First-principles data

Al at the coincidence-site-lattice (CSL) interface of Cu(111) and trigonal Ta2N(0001) with Ta termination (Γ = 1/0.72 atoms/nm², 13:9 interface supercell, twisted by 13.9°, Ta2N lattice strained -1.2% and -1.2%) was studied in r²SCAN (remark: this method missed its lab check; an idealized interface, with no sites tried inside the Ta2N; the conductor would break within itself first), where its change in Griffith work of interfacial separation per solute atom (Rice-Wang, negative if embrittling), solute on the copper fracture surface equals -0.05 eV and its Δ(2γ_int), solute on the Cu fracture surface equals -0.01 J m-2. The etch step (*Ge)2(*SiH)SiH + HCl(g) → (*Ge)2SiHCl + *SiH2 (HCl breaking the Si-Si dimer bond; Ge in place of two of the site's Si neighbours) on Si(100)-(2×1):H with one H on each dimer atom (surface area of 1.18 nm² per cell) was studied in transition-state theory on r2SCAN+rVV10 (remark: this method missed its lab check on barriers), where its log10(rate/s⁻¹) per free site, from the gas at 1 Torr and 25 °C equals -16.3, its log10(rate/s⁻¹) per free site, from the gas at 1 Torr and 250 °C equals -7.9, its log10(rate/s⁻¹) per free site, from the gas at 1 Torr and 600 °C equals -3.4 and its log10 k_ads→TS (s⁻¹) at 25 °C, adsorbed state as reactant equals -9.6. Within PBE0-D3(BJ)//ωB97X-D3(BJ), the gas-phase dissociative ionization e⁻ + InH2(iPr) → InH(iPr)⁺ + H + 2 e⁻ (remark: not checked against measurements) is found to have a thermochemical threshold Eth(0 K) of 8.87 eV. A C atom (bonded to 3 C and Ru; one of 2 alike) of intact adsorbed tricarbonyl(2,3-dimethylbutadiene)ruthenium on bare RuAl(110) (coverage 1.00 per nm²) was studied in r2SCAN ΔSCF on r2SCAN+rVV10 geometries (remark: its lab check passed, but had no case like this; at best metastable, as a reacted form is lower; a charge-transfer final state, so the main line may lie higher), where its C 1s core-level binding energy relative to EF (calibrated against one experimental peak) equals 284.61 eV. RuH2(PF3)4 adsorbed at the Ru/Si-terminated (110) face of CsCl-type RuSi was studied in rev-vdW-DF2, where its change in zero-point energy upon adsorption equals -0.05 eV, its net Bader charge of the adsorbate equals -0.03 e, its adsorption-induced work function shift Δφ for a surface area of 1.7 nm² per adsorbate equals -0.53 eV and its ω_max of the adsorbate (harmonic) equals 1346 1/cm. the reaction Al(Me-amd)Cl* → Al(Me-amd)* + Cl* on Al/Co-terminated CoAl(110) (Me-amd: N,N'-dimethylacetamidinate) was studied in harmonic transition-state theory on RPBE//rev-vdW-DF2, where its log10 of the forward rate constant in s⁻¹ at 200 °C equals 11.2, its log10 of the forward rate constant in s⁻¹ at 300 °C equals 11.5, its log10 of the forward rate constant in s⁻¹ at 400 °C equals 11.7 and its log10 of the reverse rate constant in s⁻¹ at 300 °C, per site at unit coverages equals 10.1. A C atom (bonded to 2 H and C, and to 2 Ru of the surface; one of 2 alike) of intact adsorbed C2H4 on bare Ru(0001) slab (θ = 0.99 nm⁻²) was studied in r2SCAN ΔSCF on r2SCAN+rVV10 geometries, where its C 1s core-level binding energy relative to EF (calibrated against one experimental peak) equals 284.29 eV. Diffusion of interstitial H in hexagonal WC (tungsten carbide) (P-6m2) (over-barrier hopping only, direction not stated) was studied in r2SCAN + harmonic transition-state theory (remark: not checked against measurements), where its diffusion isotope effect DD/DH (T = 100 °C) equals 0.32, its diffusion isotope effect DD/DH (T = 400 °C) equals 0.51 and its diffusion isotope effect DD/DH (T = 800 °C) equals 0.61.